{"formula": "Cu2CdSnSe2Te2", "sg": "Fmm2, no. 42", "xc": "rSCAN", "N(E) within ~0.4 eV of EF [states/eV per atom]": 0.114}
{"formula": "MgTi2O4", "sg": "Fd-3m", "case": "+3% biaxial strain in the (110) plane", "xc": "r2SCAN meta-GGA", "N(E) within ~0.4 eV of EF [states/eV per atom]": 0.630, "E_strain [meV/atom]": 16.17, "⟨σ∥⟩ (tension positive) [GPa]": 7.941}
{"formula": "Nb4Rh4Sn3Sb", "sg": "P-43m, no. 215", "case": "+1% (111) biaxial strain", "xc": "r²SCAN+SOC", "N(E) within ~0.4 eV of EF [states/eV per atom]": 0.870, "E_strain [meV/atom]": 3.125, "⟨σ∥⟩ (tension positive) [GPa]": 2.526}
{"formula": "Mo8CrW", "sg": "P-1, no. 2", "xc": "DFT (PBEsol)", "N(E) within ~0.4 eV of EF [states/eV per atom]": 0.697, "isotropic shear modulus μ (Hill approximation) [GPa]": 127.2, "Hill-averaged Young's modulus [GPa]": 331.8, "ω_max(Γ) of the simulation cell [cm^-1]": 275.2, "ΔH_mix relative to Mo4Cr (I4/m) and Mo4W (I4/m) [meV/atom]": 5.922, "Poisson's ratio νH in the Hill approximation": 0.304}
{"formula": "Zr3Ti6CN2", "sg": "C2/m, no. 12", "case": "+1.6% (001) biaxial strain", "xc": "r2SCAN meta-GGA", "N(E) within ~0.4 eV of EF [states/eV per atom]": 0.663, "E_strain [meV/atom]": 7.015, "⟨σ∥⟩ (tension positive) [GPa]": 4.390}
{"formula": "IrGa2", "sg": "Immm, no. 71", "xc": "DFT (PBEsol)", "N(E) within ~0.4 eV of EF [states/eV per atom]": 0.412, "ω_max(Γ) of the simulation cell [cm^-1]": 215.8}
{"formula": "Co4HfV3", "sg": "Im-3m", "xc": "HSE06 hybrid DFT", "N(E) within ~0.4 eV of EF [states/eV per atom]": 0.308, "spin polarization P close to the Fermi level [%]": 29.66, "isotropic shear modulus μ (Hill approximation) [GPa]": 99.28, "Hill-averaged Young's modulus [GPa]": 246.6, "ω_max(Γ) of the simulation cell [cm^-1]": 269.8, "largest atomic spin magnetic moment [Bohr magnetons]": 1.695}
{"formula": "In2NSb", "sg": "P3m1, no. 156", "xc": "DFT-LDA", "remark": "doubtful", "N(E) within ~0.4 eV of EF [states/eV per atom]": 0.383}
{"formula": "Ce4Mn4SiGe3", "sg": "I4mm, no. 107", "case": "at a pressure of 20 GPa", "xc": "SG4", "N(E) within ~0.4 eV of EF [states/eV per atom]": 1.605}
{"formula": "MoPt5", "sg": "P2/m, no. 10", "xc": "AM05", "N(E) within ~0.4 eV of EF [states/eV per atom]": 1.070}
{"formula": "In2GaBSb3P", "sg": "Pmm2", "xc": "optB88-vdW", "N(E) within ~0.4 eV of EF [states/eV per atom]": 0.080}
{"formula": "Nb5Ir", "sg": "P2/m, no. 10", "xc": "r2SCAN meta-GGA", "N(E) within ~0.4 eV of EF [states/eV per atom]": 0.744}